Simulation summary

PBEsol + Boltzmann transport run on clean, flat fcc Ir(110) surface, (1×1) surface cell (remark: the same calculation in r2SCAN missed its lab check) finished: diffuseness 1 - p of electron scattering (share of drift momentum lost, 0 if specular) = 0.483, added resistivity times thickness per surface of a thick film (averaged over current directions) = 3.35 μΩ cm nm, added resistivity times thickness per surface of a thick film (current along [1-10]) = 2.45 μΩ cm nm, added resistivity times thickness per surface of a thick film (current along [001]) = 4.25 μΩ cm nm, diffuseness 1 - p of electron scattering (share of drift momentum lost, 0 if specular) (before relaxation) = 0.456, added resistivity times thickness per surface of a thick film (if it were fully diffuse) = 6.94 μΩ cm nm